Computed values

r2SCAN meta-GGA predicts that Cu2SnO3 [Imm2] has an electron occupation of the 2p subshell per oxygen atom of 5.1 and a centre of gravity of the occupied O 2p states with respect to the Fermi energy of -5.57 eV. r²SCAN+rVV10 predicts that Tl3VSe2S2 [Fmm2] has an electron occupation of the 6s subshell per thallium atom of 1.8, a centre of gravity of the occupied Tl 6s states with respect to the top of the valence band of -4.12 eV, an electron occupation of the 6p subshell per thallium atom of 1.0, an electron occupation of the 3d subshell per vanadium atom of 3.7, a centre of gravity of the occupied V 3d states with respect to the top of the valence band of -2.03 eV and an electron occupation of the 4p subshell per selenium atom of 4.4. r²SCAN+U predicts that Ba3Mn2TaO9 [#12] has an electron occupation of the 2p subshell per oxygen atom of 5.1 and a centre of gravity of the occupied O 2p states with respect to the top of the valence band of -2.68 eV. r2SCAN meta-GGA gives Ba4PdSn [#15] an electron occupation of the 5p subshell per tin atom of 4.3 and a centre of gravity of the occupied Sn 5p states with respect to the Fermi energy of -1.21 eV.